Calculated properties

PET-OMAD-S (machine-learned potential) predicts that hexagonal niobium diboride (at 2 GPa) has a mean atomic volume of 9.0 Å^3/atom. PBEsol gives VW2MoC4 [Pmm2, #25] a DOS near EF (about ±0.2 eV) of 0.407 states/eV per atom, a GH of 233.2 GPa, a Hill-averaged Young's modulus of 577.6 GPa, a Poisson's ratio νH in the Hill approximation of 0.238, a longitudinal sound velocity vl (polycrystalline) of 7.607 km s⁻¹ and a transverse sound velocity vt of the polycrystalline aggregate of 4.460 km s⁻¹. SCAN predicts that NbVB [P3m1, #156] has a DOS near EF (about ±0.2 eV) of 0.678 states/eV per atom and a mean Fermi velocity ⟨vF⟩ of 3.608 10⁵ m/s. PET-OMAD-S (machine-learned potential) gives GaAl2As3 [P3m1, #156] a GH of 36.54 GPa, a Hill-averaged Young's modulus of 92.54 GPa, a Poisson's ratio νH in the Hill approximation of 0.266, an empirically predicted hardness HV of 5.518 GPa, a longitudinal sound velocity vl (polycrystalline) of 5.213 km s⁻¹ and a transverse sound velocity vt of the polycrystalline aggregate of 2.943 km s⁻¹.